DFT results

We ran LAK on r2SCAN geometries on an O atom (bonded to 1 In and 3 Zn; 2.71 Å from the defect) at an O vacancy (charge 0; the missing O was bonded to 1 In, 1 Ga and 2 Zn; nearest metals Ga at 1.5 Å, In at 1.9 Å, Zn at 2.2 Å, Zn at 2.5 Å and In at 3.5 Å) in melt-quenched amorphous InGaZnO4 (quench rate 270 K/ps) (remark: such values missed their lab check; a learned potential made the glass) and found that its C_Q(¹⁷O) is 1.78 MHz.